DFT results

crystal & space group & theory & result \\
\hline
Ga2O7Si2 & No. 227 & HSE06 hybrid DFT & theoretical band gap E_g 3.47 eV \\
AlAs2GaSb4 & No. 8 & HSE06 hybrid DFT & E_f 0.02 eV atom⁻¹ \\